DFT results

Formula  System  Functional  Remark  Final-state energy with products adsorbed, relative to reactants at infinite separation [eV]  ΔE$_{rxn}$ (separated reactants → separated products) [eV]
w-CoO(0001) with a bridging OH density of 5.7 × 10¹⁴ cm⁻² (Co native oxide model)  reaction O-H* + HfCl4 → O-HfCl3* + HCl at a full inhibitor layer of butylphosphonic acid (bound by BuPO3H2 → PC4H10O3* + H*; 2.8 per nm²), 1.40 nm² surface unit cell  r²SCAN+rVV10  not checked against measurements; other bonds change too  -1.52  -1.17